1. hexagonal MoRu₇ (space group #187): linear response in r2SCAN EPC constant λ calculated with r2SCAN 0.54